Computed values

compound, symmetry, case, method, surface formation energy [J/m2]
rock-salt TiN, Fm-3m, "(110) surface, 7.4 Å film", PBEsol, 3.1